Calculated properties

orthorhombic Au-Zn compound Au<sub>2</sub>Zn in Cmc2<sub>1</sub>
functional: GGA-PBEsol
lowest optical phonon at the zone centre (negative if imaginary): 35.29 cm⁻¹
electron-phonon coupling constant λ: 0.381
electrons' mean free path at 300 K: 13.23 nm

rhombohedral La<sub>2</sub>AsTe in R-3m, -1% biaxial strain in the (11-20) plane
functional: DFT-LDA
lowest optical phonon at the zone centre (negative if imaginary): 105.4 cm⁻¹